| crystal | space group | case | functional | remark | result |
|---|---|---|---|---|---|
| tetragonal ScCo₂In | P4/mmm | - | DFT-HSE06 | - | DOS within ~0.4 eV of EF 0.238 states/eV per atom |
| trigonal InSnSb | P3m1 | Mg_In, 1 out of 9 | DFT-r2SCAN | doubtful | substitution energy E_sub -0.19 eV |
| monoclinic Sc₂ZnSnN₄ | Pm | V_N× (next to 3 Sc and 1 Sn), 32-atom supercell, referenced to the pure elements | DFT (LDA) | doubtful: it includes the strain energy of another functional's geometry | formation energy 3.64 eV |
| In2Ga2PAs3 | Pm | neutral In vacancy (next to 3 As and 1 P), 32-atom cell, from the pure elements | DFT-HSE06 | doubtful: it includes the strain energy of another functional's geometry | formation energy 4.20 eV |
| tetragonal Ta₄NbW | P4/mmm | (101) surface, slab thickness = 9.3 Å | DFT-PBEsol | - | DOS within ~0.2 eV of EF 1.170 states/eV per atom |
| orthorhombic Mg₂SiO₄ | Cmc2₁ | Sn_Mg (4-fold site), 1 out of 20 | DFT (LDA) | doubtful: it includes the strain energy of another functional's geometry | substitution energy E_sub 6.06 eV |
| orthorhombic Mg₅Pt₆Al | Immm | (001) surface, slab thickness = 6.2 Å | DFT-PBEsol | - | DOS within ~0.2 eV of EF 0.386 states/eV per atom |
| Hf3MnIr2 | P4/mmm | (110) surface, 9.2 Å film | DFT-PBEsol | - | γ_surf 2.05 J/m^2 |
| monoclinic In₅BAs₆ | Pm | - | SCAN+rVV10 | - | 589 nm reflectivity 37.74 %; 589 nm refractive index 3.785; k (589 nm) 1.191; 193 nm refractive index 1.200; k (193 nm) 2.456 |
| Mn₂ZnC | - | slab model of the (112̄0) surface, thickness t ≈ 8 Å (ordered-cell indices) | DFT-r2SCAN | - | DOS within ~0.2 eV of EF 0.485 states/eV per atom; spin polarisation of the electronic states near the Fermi level -33.30 %; highest spin moment of any atom 2.911 μ_B |
| K2NiF4-type Ba₂SnO₄ | - | Ru_Sn, 1 out of 5 | DFT-PBEsol | - | total magnetic moment per cell 2 μ_B; highest spin moment of any atom 1.139 μ_B |
| tetragonal Cs₂CuAuCl₂Br₄ | I4/mmm | (100) surface, slab thickness = 3.7 Å | DFT-PBEsol | - | electron work function 5.00 eV |
| tetragonal Mg₂Sc₂Pd | I4/mmm | (110) surface, slab thickness = 9.2 Å | r2SCAN-L | doubtful: it includes the strain energy of another functional's geometry | γ_surf 1.03 J/m^2 |
| hexagonal TaVSi | P6̄2m | neutral vanadium-on-Si antisite defect (6-fold site), supercell of 27 atoms | PBEsol+DMFT | - | largest lasting magnetic moment of any d shell in the paramagnetic regime 0.469 μ_B; largest instantaneous d-shell magnetic moment 1.895 μ_B |
| orthorhombic La₂AsSe | Pmmn | Ge_As, 1 out of 8 | BEEF-vdW | doubtful: it includes the strain energy of another functional's geometry | substitution energy E_sub 1.35 eV |
| rhombohedral Mg₄PdZn₂ | R3̄m | (0001) surface, slab thickness = 14.4 Å | DFT-PBEsol | - | γ_surf 0.81 J/m^2 |